r2SCAN+rVV10 on rev-vdW-DF2 geometries run on unfunctionalized NiAl(110), ordered monolayer of the thiol C12H23F3S (R-SH → RS* + ½ H2, R = 12,12,12-trifluorododecyl) (remark: this kind of calculation missed its lab check) finished: most favourable monolayer density in terms of energy per molecule (of 2.89, 3.46 and 4.33) = 2.89 molecules/nm²
BEEF-vdW on rev-vdW-DF2 geometries run on bare β-Mo2N(001), ordered monolayer of the amine C4H11N (R-NH2 → RNH2*, R = butyl) (remark: this kind of calculation missed its lab check; r2SCAN+rVV10's magnetism here may be an artefact) finished: grafting density that minimizes the energy per molecule (candidates 3.69 and 5.54) = 3.69 molecules/nm²
r2SCAN+rVV10 on rev-vdW-DF2 geometries run on bare WC(0001), ending in W, ordered monolayer of the thiol C6H6S (R-SH → RS* + ½ H2, R = phenyl) (remark: this kind of calculation missed its lab check; at one density or more, a ring has leant over, and binds through its carbons) finished: most favourable monolayer density in terms of energy per molecule (of 3.42, 3.9 and 4.55) = 3.42 molecules/nm²
r2SCAN+rVV10 on rev-vdW-DF2 geometries run on bare monoclinic WO3(001) substrate, ordered monolayer of the thiol C6HF5S (R-SH → RS* + H*, R = pentafluorophenyl, H* on a surface anion) (remark: this kind of calculation missed its lab check; at one density or more, protons moved, so the layer isn't quite the equation's product) finished: grafting density that minimizes the energy per molecule (candidates 1.84 and 3.69) = 3.69 molecules/nm²